Computed values

Formula  System  Theory  Result
Pb-substituted m-phase ZrO$_2$ (P21/c) with a Pb cation fraction of 3.12% and a compensating O-vacancy fraction of 1.56%  stress-free, one quasi-random Zr31PbO63 cell  r2SCAN+rVV10  mean Z* of Pb 3.37 e; mean Z* of Zr 5.31 e; mean Z* of O -2.67 e
polar orthorhombic (Pca21) Hf$_{0.5}$Zr$_{0.5}$O$_2$ with Pb on 3.12% of the cation sites and compensating vacancies on 1.56% of the O sites  stress-free, one quasi-random Zr16Hf15PbO63 cell  r2SCAN+rVV10  mean Z* of Pb 3.38 e; mean Z* of Hf 5.26 e; mean Z* of Zr 5.33 e; mean Z* of O -2.66 e